DFT results

When Bi2S3 (Pnma) is measured, the band gap is 1.3 eV (orthorhombic). Within B3LYP, orthorhombic bismuth sulphide (r2SCAN+rVV10 optimized structure) is found to have a calculated energy gap of 2.37 eV.